{"formula": "rutile TiO2 with 1 Al for Ti and 1 Ta for Ti in 8 formula units", "case": "lowest arrangement found, (110) film clamped to the lattice of IrO2, space group Cm, the ideal rutile cell's axes a ≤ b, single domain at 0 K and fixed strain", "xc": "GGA-PBEsol", "remark": "the same calculation in r2SCAN+rVV10 missed its lab check; for one orientation of the dopants; the cell is polar, so this may be a frozen ferroelectric's response; undoped rutile TiO2 comes out much too soft", "permittivity between fields of ±1 MV/cm (normal to the film)": 94.3, "polarization induced by 1 MV/cm (normal to the film, in the stiffer sense) [μC/cm²]": 7.40, "energy density stored at 1 MV/cm (normal to the film, in the stiffer sense) [J/cm³]": 3.68}
{"formula": "perovskite (CaTiO₃)_8 cell with Al occupying 1 and Ta occupying 1 of the Ti positions", "case": "lowest arrangement found, stress-free, space group P-1, pseudocubic axes a ≤ b ≤ c, single domain at 0 K and fixed strain", "xc": "GGA-PBEsol", "remark": "the same calculation in r2SCAN+rVV10 missed its lab check; r2SCAN+rVV10 overestimates undoped CaTiO3's permittivity", "permittivity between fields of ±1 MV/cm (along c)": 132, "polarization induced by 1 MV/cm (along c) [μC/cm²]": 11.61, "energy density stored at 1 MV/cm (along c) [J/cm³]": 4.34}
{"formula": "(Y, Al) co-substituted perovskite SrTiO₃ (1 Y on Sr sites and 1 Al on Ti sites per 8 formula units)", "case": "one SQS supercell relaxed to zero stress, P1 symmetry, a_pc ≤ b_pc ≤ c_pc, monodomain, fixed-strain response at T = 0 K", "xc": "GGA-PBEsol", "remark": "the same calculation in r2SCAN+rVV10 missed its lab check; the cell is polar, so this may be a frozen ferroelectric's response; omits the quantum motion that keeps real SrTiO3 non-polar", "permittivity between fields of ±1 MV/cm (along a)": 142, "polarization induced by 1 MV/cm (along a, in the stiffer sense) [μC/cm²]": 9.36, "energy density stored at 1 MV/cm (along a, in the stiffer sense) [J/cm³]": 4.02, "polarization induced by 1 MV/cm (along a, in the softer sense) [μC/cm²]": 15.56, "energy density stored at 1 MV/cm (along a, in the softer sense) [J/cm³]": 5.84}
{"formula": "anatase TiO2 with 1 Ca for Ti and 1 O vacancy in 16 formula units", "case": "lowest arrangement found, stress-free, space group Pm, the ideal anatase cell's axes a ≤ b, single domain at 0 K and fixed strain", "xc": "r2SCAN+rVV10 with PBEsol's Born charges and ε∞", "remark": "this method missed its lab check; functionals give different space groups; the cell is polar, so this may be a frozen ferroelectric's response", "permittivity between fields of ±1 MV/cm (along a)": 52.7, "polarization induced by 1 MV/cm (along a) [μC/cm²]": 4.58, "energy density stored at 1 MV/cm (along a) [J/cm³]": 2.26}
{"formula": "Ba₄Hf₃O₁₀ in the Ruddlesden-Popper structure", "case": "stress-free, space group I4/mmm, the ideal Ruddlesden-Popper cell's axes a ≤ b, single domain at 0 K and fixed strain", "xc": "GGA-PBEsol", "remark": "not checked against measurements; its symmetry isn't settled", "permittivity between fields of ±1 MV/cm (along b)": 41.9, "polarization induced by 1 MV/cm (along b) [μC/cm²]": 3.62, "energy density stored at 1 MV/cm (along b) [J/cm³]": 1.81}
{"formula": "anatase polymorph of TiO₂ with substitution of 1 Ti by Ca and 2 O by F in every 16 formula units", "case": "most stable configuration found, cell and ions fully relaxed, P4̄m2 symmetry, ideal anatase axes (a ≤ b), single-domain response at fixed strain, T = 0 K", "xc": "GGA-PBEsol", "remark": "the same calculation in r2SCAN+rVV10 missed its lab check", "permittivity between fields of ±1 MV/cm (along b)": 51.8, "polarization induced by 1 MV/cm (along b) [μC/cm²]": 4.50, "energy density stored at 1 MV/cm (along b) [J/cm³]": 2.23}
{"formula": "LaAlO₃ perovskite", "case": "(111) epilayer, in-plane strain -2%, space group C2/m, pseudocubic a ≤ b ≤ c, monodomain, strain clamped, T = 0 K", "xc": "r2SCAN+rVV10 with PBEsol's Born charges and ε∞", "remark": "not checked against measurements; its symmetry isn't settled", "permittivity between fields of ±1 MV/cm (normal to the film)": 25.3, "polarization induced by 1 MV/cm (normal to the film) [μC/cm²]": 2.15, "energy density stored at 1 MV/cm (normal to the film) [J/cm³]": 1.07}
{"formula": "SrTiO₃ perovskite", "case": "stress-free R3c reference state, axes a_pc ≤ b_pc ≤ c_pc, monodomain at 0 K, fixed-strain boundary conditions", "xc": "GGA-PBEsol", "remark": "the same calculation in r2SCAN+rVV10 missed its lab check; functionals disagree on whether it's polar; the soft mode is very sensitive to the pseudopotentials; seems to include a switch that may be irreversible; the cell is polar, so this may be a frozen ferroelectric's response; its symmetry isn't settled; omits the quantum motion that keeps real SrTiO3 non-polar", "permittivity between fields of ±1 MV/cm (along c)": 267, "polarization induced by 1 MV/cm (along c, in the stiffer sense) [μC/cm²]": 10.73, "energy density stored at 1 MV/cm (along c, in the stiffer sense) [J/cm³]": 4.30, "polarization induced by 1 MV/cm (along c, in the softer sense) [μC/cm²]": 36.39, "energy density stored at 1 MV/cm (along c, in the softer sense) [J/cm³]": 5.44}
{"formula": "rutile TiO₂", "case": "(111) film clamped to the lattice of SnO2, space group Cc, the ideal rutile cell's axes a ≤ b, single domain at 0 K and fixed strain", "xc": "r2SCAN+rVV10 with PBEsol's Born charges and ε∞", "remark": "this method missed its lab check; the cell is polar, so this may be a frozen ferroelectric's response; undoped rutile TiO2 comes out much too soft", "permittivity between fields of ±1 MV/cm (normal to the film)": 132, "polarization induced by 1 MV/cm (normal to the film, in the stiffer sense) [μC/cm²]": 9.79, "energy density stored at 1 MV/cm (normal to the film, in the stiffer sense) [J/cm³]": 4.67}
{"formula": "anatase-phase TiO₂ in which 2 Zn and 4 Ta replace Ti atoms in a cell of 12 formula units", "case": "most stable configuration found, cell and ions fully relaxed, P1̄ symmetry, ideal anatase axes (a ≤ b), single-domain response at fixed strain, T = 0 K", "xc": "GGA-PBEsol", "remark": "the same calculation in r2SCAN+rVV10 missed its lab check", "permittivity between fields of ±1 MV/cm (along b)": 44.4, "polarization induced by 1 MV/cm (along b) [μC/cm²]": 3.84, "energy density stored at 1 MV/cm (along b) [J/cm³]": 1.91}
{"formula": "Sc-doped rutile TiO₂ with 2 Sc replacing Ti and 1 O vacancy per 12 formula units", "case": "lowest arrangement found, stress-free, space group Pm, the ideal rutile cell's axes a ≤ b, single domain at 0 K and fixed strain", "xc": "DFT-LDA", "remark": "the same calculation in r2SCAN+rVV10 missed its lab check; the rutile cell can't hold a distortion that may lower it; seems to include a switch that may be irreversible; the cell is polar, so this may be a frozen ferroelectric's response; undoped rutile TiO2 comes out much too soft", "permittivity between fields of ±1 MV/cm (along c)": 149, "polarization induced by 1 MV/cm (along c, in the stiffer sense) [μC/cm²]": 6.91, "energy density stored at 1 MV/cm (along c, in the stiffer sense) [J/cm³]": 3.17, "polarization induced by 1 MV/cm (along c, in the softer sense) [μC/cm²]": 19.33, "energy density stored at 1 MV/cm (along c, in the softer sense) [J/cm³]": 7.55}
{"formula": "rutile TiO₂", "case": "(001) film strained to take up 25% of its lattice mismatch with IrO₂, single-domain P42/mnm phase, ideal rutile frame with a ≤ b, at 0 K and constant strain", "xc": "GGA-PBEsol", "remark": "the same calculation in r2SCAN+rVV10 missed its lab check; undoped rutile TiO2 comes out much too soft", "permittivity between fields of ±1 MV/cm (normal to the film)": 377, "polarization induced by 1 MV/cm (normal to the film) [μC/cm²]": 33.26, "energy density stored at 1 MV/cm (normal to the film) [J/cm³]": 12.04}
{"formula": "rutile TiO2 with 4 Hf for Ti in 8 formula units", "case": "one quasi-random cell, stress-free, space group Cm, the ideal rutile cell's axes a ≤ b, single domain at 0 K and fixed strain", "xc": "DFT-LDA", "remark": "the same calculation in r2SCAN+rVV10 missed its lab check; the cell is polar, so this may be a frozen ferroelectric's response; undoped rutile TiO2 comes out much too soft", "permittivity between fields of ±1 MV/cm (along c)": 93.2, "polarization induced by 1 MV/cm (along c, in the stiffer sense) [μC/cm²]": 7.80, "energy density stored at 1 MV/cm (along c, in the stiffer sense) [J/cm³]": 3.81, "polarization induced by 1 MV/cm (along c, in the softer sense) [μC/cm²]": 8.53, "energy density stored at 1 MV/cm (along c, in the softer sense) [J/cm³]": 4.28}
{"formula": "Ca₃Zr₂O₇ in the Ruddlesden-Popper structure", "case": "(001) film at 0% biaxial strain, space group Cmc21, the ideal Ruddlesden-Popper cell's axes a ≤ b, single domain at 0 K and fixed strain", "xc": "GGA-PBEsol", "remark": "not checked against measurements", "permittivity between fields of ±1 MV/cm (normal to the film)": 23.7, "polarization induced by 1 MV/cm (normal to the film) [μC/cm²]": 2.01, "energy density stored at 1 MV/cm (normal to the film) [J/cm³]": 1.00}
{"formula": "Sr₄Ti₃O₁₀ in the Ruddlesden-Popper structure with 4 substitutional Ca on the Sr sublattice per 2-formula-unit cell", "case": "lowest arrangement found, stress-free, space group Aea2, the ideal Ruddlesden-Popper cell's axes a ≤ b, single domain at 0 K and fixed strain", "xc": "GGA-PBEsol", "remark": "the same calculation in r2SCAN+rVV10 missed its lab check; the Ruddlesden-Popper cell can't hold tilts that may lower it; the cell is polar, so this may be a frozen ferroelectric's response", "permittivity between fields of ±1 MV/cm (along b)": 112, "polarization induced by 1 MV/cm (along b, in the stiffer sense) [μC/cm²]": 7.84, "energy density stored at 1 MV/cm (along b, in the stiffer sense) [J/cm³]": 3.46, "polarization induced by 1 MV/cm (along b, in the softer sense) [μC/cm²]": 11.89, "energy density stored at 1 MV/cm (along b, in the softer sense) [J/cm³]": 6.06}
{"formula": "perovskite SrTiO3 with 2 Ta for Ti and 1 Sr vacancy in 8 formula units", "case": "lowest arrangement found, stress-free, space group P2, pseudocubic axes a ≤ b ≤ c, single domain at 0 K and fixed strain", "xc": "r2SCAN+rVV10 with PBEsol's Born charges and ε∞", "remark": "this method missed its lab check; the cell is polar, so this may be a frozen ferroelectric's response; omits the quantum motion that keeps real SrTiO3 non-polar", "permittivity between fields of ±1 MV/cm (along b)": 158, "polarization induced by 1 MV/cm (along b) [μC/cm²]": 13.92, "energy density stored at 1 MV/cm (along b) [J/cm³]": 5.40}
{"formula": "anatase-phase TiO₂ in which 2 Sc and 1 Mo replace Ti atoms in a cell of 16 formula units", "case": "most stable configuration found, cell and ions fully relaxed, P4̄m2 symmetry, ideal anatase axes (a ≤ b), single-domain response at fixed strain, T = 0 K", "xc": "DFT-LDA", "remark": "the same calculation in r2SCAN+rVV10 missed its lab check; the soft mode is very sensitive to the pseudopotentials", "permittivity between fields of ±1 MV/cm (along b)": 56.6, "polarization induced by 1 MV/cm (along b) [μC/cm²]": 4.92, "energy density stored at 1 MV/cm (along b) [J/cm³]": 2.36}
{"formula": "B1 MgO", "case": "(001) film at 0% biaxial strain, space group Fm-3m, pseudocubic axes a ≤ b, single domain at 0 K and fixed strain", "xc": "r2SCAN+rVV10 with PBEsol's Born charges and ε∞", "remark": "not checked against measurements; r2SCAN+rVV10 misses the rise in permittivity seen in real (Be,Mg)O films", "permittivity between fields of ±1 MV/cm (normal to the film)": 9.41, "polarization induced by 1 MV/cm (normal to the film) [μC/cm²]": 0.74, "energy density stored at 1 MV/cm (normal to the film) [J/cm³]": 0.37}
{"formula": "Y-doped rutile TiO₂ with 2 Y replacing Ti and 1 O vacancy per 8 formula units", "case": "fully strained single-domain (110) epilayer on MoO₂, lowest-energy configuration sampled, SG P1, axes as in ideal rutile, a ≤ b, at 0 K and constant strain", "xc": "r2SCAN+rVV10 with PBEsol's Born charges and ε∞", "remark": "this method missed its lab check; the rutile cell is partly reconstructed; functionals give different space groups; for one orientation of the dopants; undoped rutile TiO2 comes out much too soft", "permittivity between fields of ±1 MV/cm (normal to the film)": 12.7, "polarization induced by 1 MV/cm (normal to the film, in the stiffer sense) [μC/cm²]": 1.04, "energy density stored at 1 MV/cm (normal to the film, in the stiffer sense) [J/cm³]": 0.51}
{"formula": "Ba-alloyed SrTiO₃ perovskite with 1 Ba on the Sr sublattice per 4 formula units", "case": "(111) film clamped to the lattice of SrRuO3, space group Pm, pseudocubic axes a ≤ b ≤ c, single domain at 0 K and fixed strain", "xc": "r2SCAN+rVV10 with PBEsol's Born charges and ε∞", "remark": "this method missed its lab check; functionals disagree on how polar it is; for one orientation of the dopants; seems to include a switch that may be irreversible; the cell is polar, so this may be a frozen ferroelectric's response; omits the quantum motion that keeps real SrTiO3 non-polar", "permittivity between fields of ±1 MV/cm (normal to the film)": 332, "polarization induced by 1 MV/cm (normal to the film, in the stiffer sense) [μC/cm²]": 8.06, "energy density stored at 1 MV/cm (normal to the film, in the stiffer sense) [J/cm³]": 3.61}
{"formula": "Ba-alloyed SrTiO₃ perovskite with 4 Ba on the Sr sublattice per 8 formula units", "case": "one quasi-random cell, stress-free, space group Cc, pseudocubic axes a ≤ b ≤ c, single domain at 0 K and fixed strain", "xc": "r2SCAN+rVV10 with PBEsol's Born charges and ε∞", "remark": "this method missed its lab check; seems to include a switch that may be irreversible; the cell is polar, so this may be a frozen ferroelectric's response; omits the quantum motion that keeps real SrTiO3 non-polar", "permittivity between fields of ±1 MV/cm (along b)": 260, "polarization induced by 1 MV/cm (along b, in the stiffer sense) [μC/cm²]": 7.06, "energy density stored at 1 MV/cm (along b, in the stiffer sense) [J/cm³]": 3.15, "polarization induced by 1 MV/cm (along b, in the softer sense) [μC/cm²]": 38.82, "energy density stored at 1 MV/cm (along b, in the softer sense) [J/cm³]": 4.41}
{"formula": "Ga-doped rutile TiO₂ with 2 Ga replacing Ti and 1 O vacancy per 8 formula units", "case": "coherent (101) epitaxy on SnO₂, most stable of the configurations tested, P1, ideal rutile setting, single-domain state at 0 K, strain held fixed", "xc": "DFT-LDA", "remark": "the same calculation in r2SCAN+rVV10 missed its lab check; for one orientation of the dopants; the cell is polar, so this may be a frozen ferroelectric's response; undoped rutile TiO2 comes out much too soft", "permittivity between fields of ±1 MV/cm (normal to the film)": 60.9, "polarization induced by 1 MV/cm (normal to the film, in the stiffer sense) [μC/cm²]": 4.72, "energy density stored at 1 MV/cm (normal to the film, in the stiffer sense) [J/cm³]": 2.31}
{"formula": "anatase-phase TiO₂ in which 1 Bi and 1 Ta replace Ti atoms in a cell of 8 formula units", "case": "most stable of the configurations tested, unstressed P1 structure, axes as in ideal anatase with a ≤ b, single-domain constant-strain values at 0 K", "xc": "DFT-LDA", "remark": "the same calculation in r2SCAN+rVV10 missed its lab check; the cell is polar, so this may be a frozen ferroelectric's response", "permittivity between fields of ±1 MV/cm (along a)": 44.9, "polarization induced by 1 MV/cm (along a, in the stiffer sense) [μC/cm²]": 3.82, "energy density stored at 1 MV/cm (along a, in the stiffer sense) [J/cm³]": 1.89, "polarization induced by 1 MV/cm (along a, in the softer sense) [μC/cm²]": 3.95, "energy density stored at 1 MV/cm (along a, in the softer sense) [J/cm³]": 1.98}
{"formula": "Sc-doped rutile TiO₂ with 2 Sc replacing Ti and 1 O vacancy per 8 formula units", "case": "Imm2 configuration, lowest in energy of those found, (001) film with biaxial strain η = -2%, axes in the ideal rutile setting, b ≥ a, single domain at T = 0 K and constant strain", "xc": "DFT-LDA", "remark": "the same calculation in r2SCAN+rVV10 missed its lab check; undoped rutile TiO2 comes out much too soft", "permittivity between fields of ±1 MV/cm (normal to the film)": 41.0, "polarization induced by 1 MV/cm (normal to the film) [μC/cm²]": 3.54, "energy density stored at 1 MV/cm (normal to the film) [J/cm³]": 1.76}
{"formula": "Hf-alloyed SrTiO₃ perovskite with 1 Hf on the Ti sublattice per 4 formula units", "case": "stress-free, space group P1, pseudocubic axes a ≤ b ≤ c, single domain at 0 K and fixed strain", "xc": "GGA-PBEsol", "remark": "the same calculation in r2SCAN+rVV10 missed its lab check; seems to include a switch that may be irreversible; the cell is polar, so this may be a frozen ferroelectric's response; omits the quantum motion that keeps real SrTiO3 non-polar", "permittivity between fields of ±1 MV/cm (along a)": 171, "polarization induced by 1 MV/cm (along a, in the stiffer sense) [μC/cm²]": 6.86, "energy density stored at 1 MV/cm (along a, in the stiffer sense) [J/cm³]": 3.06, "polarization induced by 1 MV/cm (along a, in the softer sense) [μC/cm²]": 23.27, "energy density stored at 1 MV/cm (along a, in the softer sense) [J/cm³]": 4.28}
{"formula": "rutile TiO2 with 1 Si for Ti in 8 formula units", "case": "(110) film clamped to the lattice of MoO2, space group Cm, the ideal rutile cell's axes a ≤ b, single domain at 0 K and fixed strain", "xc": "DFT-LDA", "remark": "the same calculation in r2SCAN+rVV10 missed its lab check; for one orientation of the dopants; the cell is polar, so this may be a frozen ferroelectric's response; undoped rutile TiO2 comes out much too soft", "permittivity between fields of ±1 MV/cm (normal to the film)": 60.2, "polarization induced by 1 MV/cm (normal to the film) [μC/cm²]": 5.24, "energy density stored at 1 MV/cm (normal to the film) [J/cm³]": 2.59}
{"formula": "B1 BeO", "case": "stress-free, space group Fm-3m, pseudocubic axes a ≤ b ≤ c, single domain at 0 K and fixed strain", "xc": "GGA-PBEsol", "remark": "not checked against measurements; the rock-salt cell is probably only metastable; the soft mode is very sensitive to the pseudopotentials", "permittivity between fields of ±1 MV/cm (along c)": 162, "polarization induced by 1 MV/cm (along c) [μC/cm²]": 14.22, "energy density stored at 1 MV/cm (along c) [J/cm³]": 6.22}
{"formula": "a (100) superlattice of rutile TiO2 and SiO2", "case": "5 and 1 cation planes in turn, stress-free, space group P2/m, the ideal rutile cell's axes, single domain at 0 K and fixed strain", "xc": "DFT-LDA", "remark": "the same calculation in r2SCAN+rVV10 missed its lab check; undoped rutile TiO2 comes out much too soft", "permittivity between fields of ±1 MV/cm (normal to the layers)": 56.7, "polarization induced by 1 MV/cm (normal to the layers) [μC/cm²]": 4.93, "energy density stored at 1 MV/cm (normal to the layers) [J/cm³]": 2.46}
{"formula": "anatase TiO₂ with 1 Ti replaced by Si in a supercell of 8 formula units", "case": "(101) film at -2% biaxial strain, space group Cm, the ideal anatase cell's axes, single domain at 0 K and fixed strain", "xc": "DFT-LDA", "remark": "the same calculation in r2SCAN+rVV10 missed its lab check", "permittivity between fields of ±1 MV/cm (normal to the film)": 39.1, "polarization induced by 1 MV/cm (normal to the film, in the stiffer sense) [μC/cm²]": 3.37, "energy density stored at 1 MV/cm (normal to the film, in the stiffer sense) [J/cm³]": 1.67}
{"formula": "anatase TiO2 with 1 Dy for Ti and 1 interstitial H in 8 formula units", "case": "lowest arrangement found, stress-free, space group P1, the ideal anatase cell's axes a ≤ b, single domain at 0 K and fixed strain", "xc": "GGA-PBEsol", "remark": "the same calculation in r2SCAN+rVV10 missed its lab check; the cell is polar, so this may be a frozen ferroelectric's response", "permittivity between fields of ±1 MV/cm (along b)": 70.9, "polarization induced by 1 MV/cm (along b, in the stiffer sense) [μC/cm²]": 5.70, "energy density stored at 1 MV/cm (along b, in the stiffer sense) [J/cm³]": 2.50, "polarization induced by 1 MV/cm (along b, in the softer sense) [μC/cm²]": 6.69, "energy density stored at 1 MV/cm (along b, in the softer sense) [J/cm³]": 2.85}
{"formula": "rutile-type TiO₂ with 1 substitutional Al on the Ti sublattice and 1 interstitial H per 8-formula-unit cell", "case": "coherent (101) epitaxy on SnO₂, most stable of the configurations tested, P1, ideal rutile setting, single-domain state at 0 K, strain held fixed", "xc": "r2SCAN+rVV10 with PBEsol's Born charges and ε∞", "remark": "this method missed its lab check; for one orientation of the dopants; the cell is polar, so this may be a frozen ferroelectric's response; undoped rutile TiO2 comes out much too soft", "permittivity between fields of ±1 MV/cm (normal to the film)": 72.0, "polarization induced by 1 MV/cm (normal to the film, in the stiffer sense) [μC/cm²]": 6.22, "energy density stored at 1 MV/cm (normal to the film, in the stiffer sense) [J/cm³]": 3.10}
{"formula": "rutile TiO₂/HfO₂ (100) superlattice", "case": "5/1 cation-layer stacking, stress-free P2/m structure, axes of ideal rutile, monodomain, clamped-cell response at 0 K", "xc": "DFT-LDA", "remark": "the same calculation in r2SCAN+rVV10 missed its lab check; the rutile cell can't hold a distortion that may lower it; functionals disagree on whether it's polar; undoped rutile TiO2 comes out much too soft", "permittivity between fields of ±1 MV/cm (normal to the layers)": 106, "polarization induced by 1 MV/cm (normal to the layers) [μC/cm²]": 9.30, "energy density stored at 1 MV/cm (normal to the layers) [J/cm³]": 4.57}